Calculated properties

| formula | space group | theory | result |
|---|---|---|---|
| Li₂CrOF₅ | #8 | DFT (PBEsol) | maximum atom-resolved spin moment 0.845 μ_B |
| WMoRu3Ag3 | Amm2 | DFT (PBEsol) | ΘD (elastic) 364.2 K |
| barium molybdenum sulfide (Ba₃MoS₆) | #12 | DFT (PBEsol) | volumetric mass density 4.332 g cm⁻³; average distance from each atom to its closest neighbor 2.574 Å; cell parameter a 11.87 Å; cell length b 6.902 Å; cell length c 7.601 Å; β (conventional cell) 120.4 deg |
| cesium rubidium arsenide (CsRb₂As) | #225 | PBE0 | theoretical direct gap Eg,dir 1.966 eV |